Compound; Space group; Theory; Plasma frequency of the Drude term [eV]
TaNi6In; P6_3/mmc; r²SCAN, from the optical spectrum; 2.07